Ba4Nd2Cd3Se10 (Cmc2_1) by r2SCAN+rVV10 => mean Ba Bader volume 27.4 Å³, mean Nd Bader volume 20.0 Å³, mean Cd Bader volume 20.7 Å³, mean Se Bader volume 35.5 Å³
Ni2GeSe3 (Imm2) by r²SCAN => mean Ni Bader volume 14.1 Å³, mean Ge Bader volume 18.3 Å³, mean Se Bader volume 25.2 Å³
Na8CeSi6O18 (R-3m) by r²SCAN => mean Na Bader volume 8.6 Å³, mean Ce Bader volume 15.5 Å³, mean Si Bader volume 2.8 Å³, mean O Bader volume 17.7 Å³
Gd(NO3)3 (P2_1/c) by r2SCAN+rVV10 => mean Gd Bader volume 13.8 Å³, mean N Bader volume 5.7 Å³, mean O Bader volume 14.5 Å³